First-principles data

Ga4Ir2RhBa (R-3m) was studied in r²SCAN, where its theoretical E_gap equals 0.00 eV.